Computed values

1. β-diniobium carbide, point defect B$_{\mathrm{C}}$ (site 2 of 2), 1/9 substitution: rVV10 DOS near E$_{F}$ (about ±0.4 eV) 0.543 states/eV per atom
2. L10 NiFe in P4/mmm, tetragonal: PBEsol+SOC DOS near E$_{F}$ (about ±0.4 eV) 0.827 states/eV per atom, largest atomic spin magnetic moment 2.602 Bohr magnetons, maximum absolute local orbital moment 0.055 Bohr magnetons [experiment: Fe0.5Ni0.5 (alloy, Fm-3m): ordered moment 2.54 μB (single crystal, for Fe, 300 K, disordered, neutron scattering)]
3. 2H Cu$_{3}$Al martensite, point defect Au$_{\mathrm{Cu}}$ (site 2 of 2), 1/24 substitution: vdW-DF3-opt1 DOS near E$_{F}$ (about ±0.4 eV) 0.305 states/eV per atom
4. BaPt$_{2}$Zn$_{4}$ in P4$_{2}$/mnm, tetragonal, point defect Au$_{\mathrm{Pt}}$, 1/8 substitution: DFT-PBEsol DOS near E$_{F}$ (about ±0.4 eV) 0.309 states/eV per atom
5. Ti$_{3}$Ta$_{2}$NbRu$_{6}$ in P4mm, tetragonal: HSE12 DOS near E$_{F}$ (about ±0.4 eV) 0.527 states/eV per atom
6. Ta$_{5}$Ni in Cmmm, orthorhombic: r²SCAN-L DOS near E$_{F}$ (about ±0.4 eV) 1.072 states/eV per atom
7. BaMgAg in I4/mmm, tetragonal, point defect Mg$_{\mathrm{i}}^{0}$, 30-atom host supercell: DFT-PBEsol DOS near E$_{F}$ (about ±0.4 eV) 0.771 states/eV per atom
8. La$_{2}$Au$_{3}$Al$_{4}$Si$_{2}$ in Cmmm, orthorhombic: OFR2 DOS near E$_{F}$ (about ±0.4 eV) 0.369 states/eV per atom
9. ZrMo$_{2}$N$_{3}$ in P6$_{3}$/mcm, hexagonal, point defect W$_{\mathrm{Mo}}$, 1/12 substitution: DFT-r2SCAN DOS near E$_{F}$ (about ±0.4 eV) 0.448 states/eV per atom
10. W3SiO8 in C222: SOGGA11 DOS near E$_{F}$ (about ±0.4 eV) 0.249 states/eV per atom, enthalpy of mixing ΔH$_{mix}$ from the I41/amd end members WO$_{2}$ and SiO$_{2}$ 71.26 meV atom⁻¹
11. Sc2VNi9 in P4/mmm: DFT-r2SCAN DOS near E$_{F}$ (about ±0.4 eV) 0.679 states/eV per atom
12. Mo$_{2}$ReSnS$_{8}$ in Cm, monoclinic: DFT-r2SCAN DOS near E$_{F}$ (about ±0.4 eV) 0.095 states/eV per atom